baddeleyite (ZrO$_2$), pair made of nitrogen at the oxygen position and scandium at the zirconium position, charge +1, at a 3-fold site of O, C1 symmetry by HSE06 at r2SCAN's lattice => N–O bond length at the defect 1.375 angstrom
rhombohedral AlLaO$_3$, pair made of hafnium at the aluminum position and nitrogen at the oxygen position, charge +2, C1 symmetry by r2SCAN => N–O bond length at the defect 1.534 angstrom, net spin magnetic moment 0 μB